First-principles data

With ωB97M-V//ωB97X-D3(BJ), we obtain for gaseous ZrF2(NMe2) (name: (dimethylamido)difluorozirconium) a zirconium 4d content of the orbital containing the added electron in the relaxed negative ion of 47 %, a zirconium 5s content of the orbital containing the added electron in the relaxed negative ion of 47 %, an excess-electron MO fraction outside the free atoms' occupied AO shells (optimized anion) of 5 % and a root-mean-square radius of the excess electron's orbital at the optimized anion geometry of 2.3 Å.
With ωB97M-V//ωB97X-D3(BJ), we obtain for gaseous ZrCl4(NMe3) (name: tetrachloro(trimethylamine)zirconium) a zirconium 4d content of the orbital containing the added electron in the relaxed negative ion of 74 %, a chlorine 3p content of the orbital containing the added electron in the relaxed negative ion of 15 %, an excess-electron MO fraction outside the free atoms' occupied AO shells (optimized anion) of 10 % and a root-mean-square radius of the excess electron's orbital at the optimized anion geometry of 1.6 Å.
With ωB97M-V//ωB97X-D3(BJ), we obtain for gaseous Zr(vinyl)4 (name: tetravinylzirconium) a zirconium 4d content of the orbital containing the added electron in the relaxed negative ion of 65 %, a carbon 2p content of the orbital containing the added electron in the relaxed negative ion of 32 % and a root-mean-square radius of the excess electron's orbital at the optimized anion geometry of 2.3 Å.
With ωB97M-V//ωB97X-D3(BJ), we obtain for gaseous ZrCl3(dmp) (name: trichloro(3-dimethylaminopropyl)zirconium) a zirconium 4d content of the orbital containing the added electron in the relaxed negative ion of 76 %, a chlorine 3p content of the orbital containing the added electron in the relaxed negative ion of 10 %, an excess-electron MO fraction outside the free atoms' occupied AO shells (optimized anion) of 9 % and a root-mean-square radius of the excess electron's orbital at the optimized anion geometry of 1.6 Å.